When one impact of a neutral 25 eV H atom on bare Si(100), with buckled dimers (p(2×2)) (incident along the normal, aimed at a point 0.1 Å from the highest Si atom, on a line that passes 0.10 Å from Si at the top and 1.82 Å from Si 1.4 Å below the top, slab at 0 K, depths below the host's highest atom, negative above it) is calculated with r2SCAN molecular dynamics (remark: the pseudopotentials make the closest collision's repulsion too low; one trajectory, not a mean), the change in potential energy ΔU at t = 5.4 fs is -2.80 eV, the change in potential energy ΔU at t = 6.4 fs is -1.28 eV, the change in potential energy ΔU at t = 7.3 fs is -0.18 eV, the change in potential energy ΔU at t = 49.8 fs is 1.48 eV and the change in potential energy ΔU at t = 91.8 fs is 2.08 eV. When one impact of a neutral 25 eV He atom on clean W(100) (incident along the normal, on a line that passes 1.18 Å from W at the top and 1.37 Å from W 1.5 Å below the top, slab at 0 K, depths below the host's highest atom, negative above it) is calculated with r2SCAN molecular dynamics (remark: one trajectory, not a mean), the change in potential energy ΔU at t = 12.3 fs is 6.19 eV, the change in potential energy ΔU at t = 14.5 fs is 9.11 eV, the change in potential energy ΔU at t = 24.7 fs is 8.21 eV, the change in potential energy ΔU at t = 31.7 fs is 20.10 eV, the change in potential energy ΔU at t = 33.1 fs is 11.81 eV and the change in potential energy ΔU at t = 45.1 fs is 2.61 eV.